crystal; space group; method; remark; Cu₂Co₂Al₇–Cu₂Rh₂Al₇ mixing energy (C2/m endmembers as reference) [meV atom⁻¹]
intermetallic Cu₂CoRhAl₇; C2, monoclinic; MS-PBEl; doubtful: it includes the strain energy of another functional's geometry; 4.762